ordered CuIn$_{0.5}$Al$_{0.5}$Se$_{0.5}$S$_{1.5}$ (P1) by LDA (remark: doubtful: it includes the strain energy of another functional's geometry) → energy of mixing from Cu2InAlS4 and Cu2InAlSe4 in the I-4 structure 3.582 meV/atom